The reaction O-SiH2I* + H2O → O-SiH2(OH)* + HI (co-reactant's ligand exchange; following O-H* + SiH2I2 → O-SiH2I* + HI; the grafted Si is bonded to one O of the surface) on amorphous SiO2 with 4.1 OH groups per square nanometer (1.45 nm² cell) was studied in transition-state theory on r2SCAN+rVV10 (remark: this method missed its lab check on barriers; one patch of a glass that a learned potential made), where its log10 of the rate constant of crossing the barrier in s⁻¹ (from the adsorbed state, 300 °C) equals 5.9 and its log10 of the rate constant of crossing the barrier in s⁻¹ (from the adsorbed state, 400 °C) equals 6.6. Within transition-state theory on HSE06-D3(BJ)//r2SCAN+rVV10, the reaction H* + H* → H2(g) (recombinative desorption) with one atom from each of two neighbouring top atoms that aren't dimerised (SiH-H and SiH-H) on H-passivated Si(001)-(2×1) with −1.5% biaxial in-plane strain (2.29 nm² cell) (remark: r2SCAN+rVV10 missed its lab check on barriers; a lower path may exist) is found to have a log10 of the rate constant of crossing the barrier in s⁻¹ (400 °C) of -5.8, a log10 of the rate constant of crossing the barrier in s⁻¹ (600 °C) of -1.4, a log10 of the rate constant of crossing the barrier in s⁻¹ (800 °C) of 1.4 and a log10 of the rate constant of crossing the barrier in s⁻¹ (1000 °C) of 3.3. The reaction SiH2* → Si* + H2(g) (elimination from an adsorbed fragment; the group's H leaves with one of its own H atoms) bridging the two atoms of one dimer (Ge and Ge) on Ge-terminated Si(001)-(2×1), clean apart from the reaction site, with Ge as the top atomic layer (2.36 nm² cell) was studied in transition-state theory on r2SCAN+rVV10 (remark: not checked against measurements; a higher saddle may lie on the way), where its log10 of the rate constant of crossing the barrier in s⁻¹ (400 °C) equals 0.5, its log10 of the rate constant of crossing the barrier in s⁻¹ (600 °C) equals 3.3, its log10 of the rate constant of crossing the barrier in s⁻¹ (800 °C) equals 5.2 and its log10 of the rate constant of crossing the barrier in s⁻¹ (1000 °C) equals 6.4.